First-principles data

Within r²SCAN+rVV10, the reaction O-Sn(NMe2)3* → O-SnH(NMe2)2* + MeN=CH2 (β-hydride elimination; following O-H* + Sn(NMe2)4 → O-Sn(NMe2)3* + HNMe2; the grafted Sn is bonded to one O of the surface) on hydroxylated (101) surface of α-cristobalite SiO₂, 4.9 OH nm⁻², all single silanols (in-plane supercell area 1.63 nm²) (remark: not checked against measurements) is found to have a ΔE‡ of 2.17 eV.
The reaction Cl* + H* → HCl(g) (recombinative desorption; both atoms leave one Si atom) with both atoms from the first of two neighbouring top atoms that aren't dimerised (SiH-Cl and SiH-H) on otherwise H-terminated Si(001)-(2×1) (in-plane supercell area 2.36 nm²) was studied in r²SCAN+rVV10 (remark: this method missed its lab check on barriers), where its ΔE‡ equals 2.68 eV and its activation energy of the reverse reaction starting from the adsorbed products equals 0.50 eV.